Calculated properties

Task: estimate the r²SCAN result for the (100) surface of Pd$_6$P in I4/mmm, no. 139.
Answer: surface energy 1.55 J/m2

Task: estimate the r²SCAN+rVV10 result for the (100) surface of TaOF3 in Cmcm.
Answer: surface energy 0.23 J/m2

Task: estimate the GGA-PBE result for the (110) surface of PtZn in Pm$\bar{3}$m, no. 221.
Answer: surface energy 1.09 J/m2

Q: What does r²SCAN+rVV10 give for the (110) surface of ScAg$_4$ in I4/m, no. 87?
A: The surface energy is 1.62 J/m2.

Task: estimate the r²SCAN result for the (211) surface of B2 AuCd in Pm-3m (remark: perhaps lowered by a distortion).
Answer: surface energy 0.75 J/m2

Q: What does r²SCAN give for the (0001) surface of Mg$_3$Ga$_2$AlB$_6$ in P3m1, no. 156 (same facet, different termination)?
A: The surface energy is 0.92 J/m2.

Q: What does r²SCAN give for the (111) surface of TaRu$_3$C in Pm$\bar{3}$m, no. 221?
A: The surface energy is 2.07 J/m2.

Q: What does r²SCAN+rVV10 give for the (11-20) surface of MoH2 in P63mc?
A: The surface energy is 1.73 J/m2.

Task: estimate the r²SCAN result for the (31$\bar{3}$) surface of AcPt$_2$Si$_2$ in C2/m, no. 12.
Answer: surface energy 1.19 J/m2

Task: estimate the r²SCAN+rVV10 result for the (01$\bar{1}$5) surface of Ba$_2$CaB$_6$O$_{12}$ in R$\bar{3}$, no. 148.
Answer: surface energy 0.58 J/m2

Q: What does r²SCAN give for the (110) surface of CaYSi$_2$ in Pmn2$_1$, no. 31?
A: The surface energy is 0.99 J/m2.

Task: estimate the r²SCAN result for the (001) surface of Pd$_9$P in Cm, no. 8 (same facet, different termination).
Answer: surface energy 1.41 J/m2

Task: estimate the r²SCAN+rVV10 result for the (101) surface of CsCaAs in Pnma, no. 62.
Answer: surface energy 0.38 J/m2

Task: estimate the r²SCAN result for the (001) surface of SrIr$_2$Al$_2$ in I4/mmm, no. 139.
Answer: surface energy 1.39 J/m2

Q: What does r²SCAN+rVV10 give for the (10$\bar{1}$1) surface of Cd$_5$O$_2$(OH)$_6$ in R$\bar{3}$m, no. 166 (remark: may be polar)?
A: The surface energy is 0.99 J/m2.

Task: estimate the GGA-PBE result for the (110) surface of CsCl-type LaCd.
Answer: surface energy 0.71 J/m2

Q: What does r²SCAN+rVV10 give for the (103) surface of Ac$_2$O$_2$Te in I4/mmm, no. 139?
A: The surface energy is 0.82 J/m2.

Task: estimate the r²SCAN result for the (10$\bar{1}$2) surface of SrPdAs in P6$_3$/mmc, no. 194.
Answer: surface energy 0.80 J/m2

Q: What does r²SCAN give for the (010) surface of LiPdZn in Cmmm, no. 65 (same facet, different termination)?
A: The surface energy is 1.08 J/m2.

Q: What does r²SCAN give for the (01-13) surface of YMgGeCl in P3m1 (remark: may be polar)?
A: The surface energy is 0.52 J/m2.

Q: What does r²SCAN+rVV10 give for the (110) surface of Th$_2$AuSi$_3$ in Imm2, no. 44?
A: The surface energy is 1.52 J/m2.

Task: estimate the GGA-PBE result for the (10$\bar{1}$2) surface of BaPd in P6$_3$/mmc, no. 194.
Answer: surface energy 0.54 J/m2

Task: estimate the r²SCAN+rVV10 result for the (311) surface of PoO$_2$ in Fm$\bar{3}$m, no. 225.
Answer: surface energy 0.85 J/m2

Q: What does r²SCAN+D4 give for the (001) surface of ThOS in P4/nmm, no. 129?
A: The surface energy is 0.71 J/m2.

Task: estimate the r²SCAN+rVV10 result for the (001) surface of RbIn$_3$Br$_4$ in Pmmn, no. 59.
Answer: surface energy 0.18 J/m2

Task: estimate the r²SCAN result for the (001) surface of Rh$_2$Si in Pnma, no. 62.
Answer: surface energy 2.25 J/m2

Q: What does r²SCAN+rVV10 give for the (001) surface of tetragonal BaCN$_2$?
A: The surface energy is 0.84 J/m2.

Q: What does r²SCAN give for the (100) surface of IrPtGe in Pnma?
A: The surface energy is 1.82 J/m2.

Q: What does r²SCAN give for the (001) surface of V$_2$Au$_6$AlC in Pm, no. 6?
A: The surface energy is 0.87 J/m2.

Q: What does r²SCAN+rVV10 give for the (010) surface of VOF$_3$ in Cc, no. 9?
A: The surface energy is 0.09 J/m2.

Task: estimate the GGA-PBE result for the (210) surface of LaRh in Fm$\bar{3}$m, no. 225 (remark: perhaps lowered by a distortion).
Answer: surface energy 0.79 J/m2

Q: What does r²SCAN give for the (131) surface of DyNiGe2 in Cmcm (no spin)?
A: The surface energy is 1.09 J/m2.